{"compound": "bare Ru(0001) surface versus a methylated amorphous SiO2 surface used to model SiOCH, with 2.8 Si-CH3 and 1.4 OH per nm²", "system": "initial uptake of bis(ethylcyclopentadienyl)ruthenium after the inhibitor benzenethiol (100 Pa; a layer with a one-molecule gap in each cell wherever it stays), precursor partial pressure 10 Pa", "method": "transition-state theory on r2SCAN+rVV10 (no better than guessing on published processes)", "remark": "this method missed its lab check on sticking probabilities; first steps on ideal surfaces, not a film's selectivity; one patch of a glass that a learned potential made; the slab may have a lower form; this approach missed its lab check on selectivity; uptake on Ru(0001) may be too high; uptake on SiOCH may be too high", "log10 of the ratio of the uptake rate on Ru(0001) to that on SiOCH at 250 °C": 18.6, "log10 of the ratio of the uptake rate on Ru(0001) to that on SiOCH at 350 °C": 15.5}